Simulation summary

gaseous MnI(CO)5 was studied in PBE0-D3(BJ), where its Mn-I distance (centre to ligand) equals 2.684 Å, its shortest Mn-C distance (centre to ligand) equals 1.795 Å, its longest Mn-C distance (centre to ligand) equals 1.853 Å, its intrinsic atomic orbital charge on the central Mn equals 0.43 e and its Bader charge on the central Mn equals 0.98 e.